Calculated properties

orthorhombic InAlPAs (Pmm2) by PBEsol => a 4.066 Å, unit-cell edge length b 4.091 Å, c-axis lattice parameter 5.769 Å, crystal density 4.286 g/cm3, average nearest-neighbor distance 2.451 Å
Au2AgSn3 (P-3m1) by r2SCAN+SOC => near-Fermi-level density of states (DOS, window half-width ≈ 0.4 eV) 0.330 states/eV per atom
monoclinic ZrRuGe2Si2 (C2), -3% uniaxial strain along [010], other dimensions held by PBE (remark: doubtful: the average over energy may be far from the value at the Fermi level itself, and can even change the other way) => near-Fermi-level density of states (DOS, window half-width ≈ 0.2 eV) 0.270 states/eV per atom
rhombohedral Pd4Ni3 (R-3m), +1% biaxial strain in the (0001) plane by PBEsol => near-Fermi-level density of states (DOS, window half-width ≈ 0.2 eV) 1.617 states/eV per atom, spin polarization near E_F -69.00 %, largest single-site spin moment (m_max) 0.919 μB, energy relative to the unstrained structure 2.933 meV per atom, half-trace of the in-plane stress tensor (compression negative) 3.523 GPa
tetragonal niobium tetratelluride (NbTe4) (P4/mcc) by PBEsol => compression modulus 39 GPa
ZrGeSi4N8 (R3m) by PET-OMAD-S (machine-learned potential) => compression modulus 252 GPa
rhombohedral Na2Cr3SbO8 (R-3m) by PBE+U => net magnetization 0.00 μB/atom
tetragonal MnHg2F6 (P42/mnm) by PBE+U => largest single-site spin moment (m_max) 4.660 μB